{"formula": "amorphous SiO₂ film surface with an areal OH density of 4.1/nm²", "case": "reaction O-H* + HfCp(NMe2)3 → O-Hf(C5H5)(NMe2)2* + HNMe2 (HfCp(NMe2)3 = (cyclopentadienyl)tris(dimethylamido)hafnium) at a full inhibitor layer of 1,2,4-triazole (bound by triazole + OH* → C2H2N3* + H2O; 3.4 per nm²), less one molecule per cell,, lateral cell area 1.45 nm², under 10 Pa of gas", "xc": "transition-state theory on ωB97M-V//r2SCAN+rVV10", "remark": "not checked against measurements; from a constrained structure, not a true saddle; one patch of a glass that a learned potential made; the slab has a lower form; with estimated vibrations", "log10 of the net turnover frequency in s⁻¹ at 150 °C, neglecting competing reactions": 2.4, "log10 of the net turnover frequency in s⁻¹ at 250 °C, neglecting competing reactions": 1.0, "log10 of the net turnover frequency in s⁻¹ at 350 °C, neglecting competing reactions": 0.0}
{"formula": "free pair of neutral hydrogen and platinum atoms", "case": "lowest state found, classical two-body scattering using the repulsive portion of V(R), COM collision energy", "xc": "scalar-relativistic r2SCAN", "remark": "not checked against measurements", "momentum-transport cross section for collisions at 100 eV [Å²]": 1.16, "momentum-transport cross section for collisions at 300 eV [Å²]": 0.593, "momentum-transport cross section for collisions at 1000 eV [Å²]": 0.233, "momentum-transport cross section for collisions at 3000 eV [Å²]": 0.0860}
{"formula": "4H-silicon carbide", "sg": "P6₃mc", "case": "O-Cl pair (Oᵢ–Cl_C), 4H polytype, charge 0, spin 1/2, on the quasi-cubic site of C, about Cs symmetry, nucleus: Si with 4 C at 1.87 to 1.89 Å, 4.83 Å from the atom with the most spin, mean of 2 alike", "xc": "r2SCAN on HSE06 geometries", "integrated spin magnetization in the atom's Voronoi volume [electrons]": 0.010}
{"formula": "the gas-phase dissociative ionization e⁻ + BF3(SMe2) → BF2(SMe2)⁺ + F + 2 e⁻", "xc": "ωB97M-V//ωB97X-D3(BJ)", "remark": "not checked against measurements", "thermochemical onset at 0 K [eV]": 12.39}
{"formula": "hydroxylated m-HfO₂(1̄11) surface (OH coverage: 2.3 nm⁻² terminal, 2.3 nm⁻² bridging)", "case": "band of the antisymmetric N-C stretch of CH3 bonded to N (mixed with the rock of CH3 bonded to N; skeletal bend at Si bonded to two C, N and O; one mode per cell) at the reacting site after the step O-H* + SiMe2(NMe2)2 → O-SiMe2(NMe2)* + HNMe2, 1.3 nm² per periodic cell", "xc": "PBEsol", "remark": "the product may have lower forms", "average length of the stretching bonds [angstrom]": 1.480}
{"formula": "GaN(0001) surface with 3/4 ML NH₂ and 1/4 ML NH₃ atop the surface Ga atoms", "case": "etch step *Ga + *NH2 + HF(g) → *Ga-F + NH3(g) (HF turning NH2 into NH3), 1.05 nm² slab cell", "xc": "RPBE//r2SCAN+rVV10", "remark": "not checked against measurements; a barrierless path may exist; a higher saddle may lie on the way; the polar slab has an unscreened field; the saddle covers only a later part of the step; the saddle covers only part of the step", "Ea,rev (from the adsorbed products) [eV]": 0.24}
{"formula": "Cu(111) (clean surface)", "case": "O atom (bonded to H and S) of intact adsorbed MeSO3H, adsorption density 1.14 nm⁻²", "xc": "PBEsol ΔSCF on r2SCAN+rVV10 geometries", "remark": "its lab check passed, but had no case like this", "EB(O 1s) (EF = 0, calibrated to one experimental line) [eV]": 533.12}
{"formula": "InGaZnO₄ quenched into the amorphous state at 3 K ps⁻¹", "case": "O atom (bonded to 2 In and 2 Zn; 2.75 Å from the defect) at an O vacancy holding one H (charge +1; as H on metal; the missing O was bonded to 3 In; nearest metals In at 1.9 Å, In at 2.2 Å, In at 2.3 Å, Ga at 2.9 Å and Ga at 3.5 Å)", "xc": "r²SCAN", "remark": "such values missed their lab check; a learned potential made the glass", "C_Q(¹⁷O) [MHz]": 3.84, "η (EFG)": 0.31}